When orthorhombic BaYbMgAs2 [Cmc21, no. 36] is calculated with r2SCAN+rVV10, the L* is 63, the color coordinate a* is -4, the b* coordinate in CIELAB colour space is -4 and the C* is 6.

When monoclinic Y3Mg3Ni2 [C2/m, no. 12] is calculated with r2SCAN, the L* is 79, the color coordinate a* is -2, the b* coordinate in CIELAB colour space is 0.00 and the C* is 2.

When orthorhombic Zr3C2 [Fddd, no. 70] is calculated with r2SCAN, the L* is 71, the color coordinate a* is 1, the b* coordinate in CIELAB colour space is 6 and the C* is 6.

When RhPt3Sn2 [Pmc21] is calculated with r2SCAN, the L* is 79, the color coordinate a* is 1, the b* coordinate in CIELAB colour space is 4 and the C* is 4.

When rhombohedral Ra2YbB6O12 [R-3, no. 148] is calculated with r2SCAN, the L* is 30, the color coordinate a* is 2, the b* coordinate in CIELAB colour space is -2 and the C* is 3.

When orthorhombic BaCaAuSi3 [Fmmm, no. 69] is calculated with r2SCAN, the L* is 71, the color coordinate a* is -4, the b* coordinate in CIELAB colour space is 0.00 and the C* is 4.

When orthorhombic Ca2InGa2 [Cmmm, no. 65] is calculated with r2SCAN, the L* is 83, the color coordinate a* is -2, the b* coordinate in CIELAB colour space is 10 and the C* is 10.

We ran r2SCAN on tetragonal CuAg5 [P4/mmm, no. 123] and found that its L* is 95, its color coordinate a* is 0.00, its b* coordinate in CIELAB colour space is 14 and its C* is 14.